Ba4RhO6 in R-3c, (11-20) surface, ending in 2 Ba over 2 O, from the bulk band edges by r2SCAN → E_vac − E_VBM 2.41 eV